* Cu3As4O6F6 [I23]: r2SCAN+U quadrupole coupling size (As) 213 MHz, highest NQR line (As) 106 MHz, field gradient Vzz (O) 11.9 ×10²¹ V/m², field gradient's asymmetry (O) 0.83, quadrupole coupling size (O) 7.38 MHz, highest NQR line (O) 2.01 MHz
* ordered VI0.5Br2.5 [P1]: r2SCAN+U+rVV10 shifted to the HSE06 gap refractive index at long wavelengths 2.16, electronic permittivity 4.66, refractive index at 589 nm 2.39, birefringence at long wavelengths 0.210, birefringence at 589 nm 0.379, onset of direct absorption at 1 per μm 2.28 eV